| Compound | Symmetry | Case | Method | Remark | Result |
|---|---|---|---|---|---|
| ZrN | Fm-3m | Be on Zr's site | RPBE on r²SCAN geometries | not checked against measurements | solution energy (against bulk Be and bulk Zr) 2.74 eV |
| rhombohedral YOF | R-3m | Ag on Y's site | DD-RSH-CAM | - | distance from the Ag atom to its nearest neighbour, O (charge +2) 1.91 Å; displacement of the Ag atom from the lattice site (charge +2) 0.96 Å; distance from the Ag atom to its nearest neighbour, O (charge 0) 2.09 Å; displacement of the Ag atom from the lattice site (charge 0) 0.54 Å; distance from the Ag atom to its nearest neighbour, O (charge -1) 2.09 Å; displacement of the Ag atom from the lattice site (charge -1) 0.23 Å |
| Ti substituting for W at the (103)[010] symmetric tilt grain boundary in C11b WSi2 | - | substituting for W 2.0 Å from the boundary plane, one solute atom per 1.00 nm² | r²SCAN | not checked against measurements | segregation energy from a substitutional site in bulk WSi2 (negative if bound) -0.37 eV |
| monoclinic ZrO₂ | - | complex of N on the O site and Y on the Zr site (NO–YZr), charge -1, spin 1/2, on the O site with 4 Zr at a mean 2.21 Å, about C1 symmetry, nucleus: O with 2 Zr at 2.01 to 2.10 Å and 1 Y at 2.18 Å, 2.68 Å from the atom with the most spin | PBEsol on HSE06 geometries | this charge is never the stable one | isotropic ¹⁷O hyperfine coupling a -6.14 MHz; axial ¹⁷O hyperfine coupling b (A∥ = a + 2b) -6.45 MHz; quadrupole coupling eQVzz/h of ¹⁷O -0.99 MHz; net spin on the atom (in its Voronoi cell) 0.039 electrons |
| a-InGaZnO (In:Ga:Zn = 1:1:2) | - | Zn atom (bonded to 4 O at 1.90 to 2.28 Å), defect-free, quenched sample 8 | LAK on r²SCAN geometries | such values missed their lab check; a learned potential made the glass | quadrupole coupling C_Q of ⁶⁷Zn 36.4 MHz |
| TiSi2 | Cmcm | Al migration by the vacancy mechanism, on Si's site, paired with a vacancy of Si, axes a < c < b | PBEsol on r²SCAN geometries | the same calculation in r2SCAN missed its lab check | activation energy of diffusion at a fixed vacancy concentration 0.68 eV |
| cubic W | Im-3m, #229 | step along [010] on the (100) surface, unreconstructed, one layer high, from the vicinal (501) surface with terraces 7.9 Å wide | GGA-PBEsol | the same calculation in r2SCAN+rVV10 missed its lab check; the unreconstructed terrace may be unstable against steps | step formation energy per period -68 meV; step formation energy per length -21.6 meV/Å |
| breakup of surface-bound IrH(CO)₄ into adsorbed IrH(CO)₃ and CO fragments on the (111) face of iridium already carrying 5.8 NH per square nanometer | - | 1.03 nm² cell | harmonic transition-state theory on RPBE//rev-vdW-DF2 | the layer rearranges into a higher form than its reference, and a lower one may exist; an adsorbed state may be short-lived; an earlier saddle may be higher; may be too fast, as any rise to the separated fragments isn't counted | log10 of the forward rate constant in s⁻¹ (200 °C) 13.0; log10 of the forward rate constant in s⁻¹ (300 °C) 13.1; log10 of the forward rate constant in s⁻¹ (400 °C) 13.1 |
| amorphous ternary oxide containing gallium and zinc in a mole ratio of 2 to 1 | - | O atom (bonded to 2 Ga and 1 Zn; 2.71 Å from the defect) at interstitial H (charge +1; as a hydroxyl; nearest metals Ga at 2.3 Å, Ga at 2.4 Å, Ga at 2.6 Å, Ga at 3.3 Å and Ga at 3.3 Å) | LAK on r²SCAN geometries | such values missed their lab check; a learned potential made the glass; the sign means little, as η is near 1 | quadrupole coupling C_Q of ¹⁷O -3.87 MHz |
| Au | - | complex of Ga at a substitutional site and a vacancy (GaAu–VAu), in the lowest form on its migration path | GGA-PBEsol | a rival form or path lies close; this method missed its lab check | lowest principal value of the elastic dipole (positive if it expands the crystal) -9.6 eV; middle principal value of the elastic dipole (positive if it expands the crystal) -9.3 eV; highest principal value of the elastic dipole (positive if it expands the crystal) -9.1 eV |
| SiO₂(101) (α-cristobalite, 4.9 single silanols/nm²) | - | band of the Si-O stretch of OH bonded to Si (mixed with the motion of the slab's own bonds; bend of OH bonded to Si; the higher in wavenumber of 2 such; 4 modes per cell) at the reacting site before the step Ga-O-H* + HfCl4 → Ga-O-HfCl3* + HCl (earlier: GaMe3 binds at O-H and loses Me as CH4, then H2O replaces the grafted group's Me with OH, releasing CH4 (twice)), 1.6 nm² cell | rev-vdW-DF2 | not checked against measurements | infrared intensity (per cell, field normal to the surface) 42 km/mol |
| amorphous In-Ga-Zn oxide (In:Ga:Zn = 5:1:3) | - | In atom (bonded to 5 O; 3.26 Å from the defect) at interstitial H (charge +1; as a hydroxyl; nearest metals Zn at 2.3 Å, Zn at 2.4 Å, Zn at 2.6 Å, In at 2.8 Å and Zn at 3.0 Å) | r²SCAN | such values missed their lab check, which had only other elements; a learned potential made the glass | quadrupole coupling C_Q of ¹¹⁵In -220 MHz; field-gradient asymmetry η 0.76 |